Compound; Case; Functional; Remark; Result
β-Si3N4(0001) with 6.0 NH2 and 6.0 NH per nm²; band of the antisymmetric deformation of CH3 bonded to N (4 modes per cell) at the reacting site after the step N-H* + SiMe3(NMe2) → N-SiMe2(NMe2)* + CH4, 1.5 nm² cell; PBEsol; "such values missed their lab check in r2SCAN+rVV10; the product may have lower forms"; intensity-weighted band centre (harmonic) 1416 cm-1
amorphous SiO2 with 4.1 OH per nm²; "band of the C-C stretch of CH bonded to two C (mixed with the bend of CH bonded to two C; the 2nd highest in wavenumber of 4 such; one mode per cell) at the reacting site after the step O-H* + SiPh(OMe)3 → O-SiPh(OMe)2* + MeOH, 1.5 nm² cell"; r2SCAN+rVV10; "such values missed their lab check in r2SCAN+rVV10; one small patch, and a learned potential made the glass; the product may have lower forms"; harmonic vibrational frequency 1363 cm-1